Within LDA, Au2AgSn intermetallic [P-6m2] is found to have a softest optical mode frequency at q = 0 (negative if unstable) of 81.24 cm⁻¹. the scandium aluminum oxide ScAlO3 [C2/m] was studied in rigid-ion Morse (force field), where its softest optical mode frequency at q = 0 (negative if unstable) equals 118.3 cm⁻¹. the titanium iridium oxide TiIrO4 [Cmmm] was studied in LDA, where its softest optical mode frequency at q = 0 (negative if unstable) equals -79.03 cm⁻¹. ordered AlP0.2As0.8 [R3m] was studied in PBE, where its softest optical mode frequency at q = 0 (negative if unstable) equals 52.93 cm⁻¹. the rubidium lanthanum chloride RbLaCl4 [R-3m] was studied in PBE+D3(BJ), where its softest optical mode frequency at q = 0 (negative if unstable) equals 47.25 cm⁻¹. Bi4Te2Se [R-3m] was studied in PBEsol, where its softest optical mode frequency at q = 0 (negative if unstable) equals 26.53 cm⁻¹. ScInN2 [Pmmn] was studied in SevenNet-0 (machine-learned potential), where its softest optical mode frequency at q = 0 (negative if unstable) equals 107.4 cm⁻¹. Within PBE, ordered SnSi1.5Ge1.5C [Cm] is found to have a softest optical mode frequency at q = 0 (negative if unstable) of 47.26 cm⁻¹. Within PET-MAD-S 1.6 (machine-learned potential), HfTaNbC3 [Imm2] is found to have a softest optical mode frequency at q = 0 (negative if unstable) of 114.8 cm⁻¹. ordered Cd0.8Zn0.2S0.6Se0.4 [Imm2] was studied in Stillinger-Weber (force field), where its softest optical mode frequency at q = 0 (negative if unstable) equals 67.64 cm⁻¹. MnFeNi [Pmmm] was studied in MACE-MPA-0 (machine-learned potential), where its softest optical mode frequency at q = 0 (negative if unstable) equals 92.86 cm⁻¹. Within PET-OMAD-S (machine-learned potential), the tungsten molybdenum carbide WMoC [P3m1] is found to have a softest optical mode frequency at q = 0 (negative if unstable) of 145.6 cm⁻¹. Bi3Se2S [P-3m1] was studied in MACE-MPA-0 (machine-learned potential), where its softest optical mode frequency at q = 0 (negative if unstable) equals 30.65 cm⁻¹. ordered AlP0.6As0.4 [R3m] was studied in PBE, where its softest optical mode frequency at q = 0 (negative if unstable) equals 56.51 cm⁻¹. Within PET-MAD-S 1.6+D3(BJ) (machine-learned potential), Li2Mo6P3Cl3 [Pm] is found to have a softest optical mode frequency at q = 0 (negative if unstable) of 64.12 cm⁻¹. ordered InP0.5Sb0.5 [P3m1] was studied in PBEsol, where its softest optical mode frequency at q = 0 (negative if unstable) equals 32.52 cm⁻¹.